compound  system  method  remark  thermochemical threshold energy at 0 K [eV]
gas-phase electron–CFCl collision process yielding the CCl⁺ fragment ion, a neutral F atom and 2 free electrons  -  PBE0-D3(BJ)//ωB97X-D3(BJ)  -  13.97
gas-phase negative ion formation via e⁻ + YCl$_{2}$(NCO) → YCl(NCO) + Cl⁻  -  ωB97M-V//ωB97X-D3(BJ)  not checked against measurements  1.77
gas-phase dissociative electron attachment e⁻ + Sb(SiMe3)2 → Sb(SiMe3)⁻ + SiMe3  -  B2GP-PLYP-D3(BJ)//ωB97X-D3(BJ)  not checked against measurements  1.11
gas-phase dissociative electron attachment e⁻ + WF5(SMe) → WF5 + SMe⁻  -  r2SCAN-D4//ωB97X-D3(BJ)  not checked against measurements  0.95
gas-phase dissociative ionization e⁻ + LaHEt2 → LaHEt + C2H5⁺ + 2 e⁻  -  r2SCAN-D4//ωB97X-D3(BJ)  not checked against measurements  10.75
gas-phase dissociative electron attachment e⁻ + SiH(NHtBu)2 → Si(NHtBu)2 + H⁻  -  PBE0-D3(BJ)//ωB97X-D3(BJ)  not checked against measurements  1.19
gas-phase dissociative electron attachment e⁻ + WOF4(OMe2) → WF4(OMe2) + O⁻  -  PBE0-D3(BJ)//ωB97X-D3(BJ)  not checked against measurements  5.91
polar dissociation of an isolated W(CO)$_{3}$(N$_{2}$) molecule to W(CO)$_{2}$(N$_{2}$)⁻ and CO⁺ by electron impact  -  r2SCAN-D4//ωB97X-D3(BJ)  not checked against measurements  14.61
SiH$_{2}$(NH$_{2}$)⁺ + NH$_{2}$⁻ channel in the electron-impact ion-pair dissociation of gas-phase SiH$_{2}$(NH$_{2}$)$_{2}$  -  ωB97M-V//ωB97X-D3(BJ)  not checked against measurements  10.51
the gas-phase dissociative electron attachment e⁻ + nOctSH → CH3CH2CH2CH2CH2CH2CH2CH2S⁻ + H  parent molecule: 1-octanethiol  PBE0-D3(BJ)//ωB97X-D3(BJ)  not checked against measurements  1.69
the gas-phase dissociative electron attachment e⁻ + GeCl3(NHtBu) → GeCl2(NHtBu) + Cl⁻  -  B2GP-PLYP-D3(BJ)//ωB97X-D3(BJ)  not checked against measurements  0.32
gas-phase negative ion formation via e⁻ + BH$_{2}$(NH$_{2}$) → BH(NH$_{2}$) + H⁻  -  r2SCAN-D4//ωB97X-D3(BJ)  not checked against measurements  3.61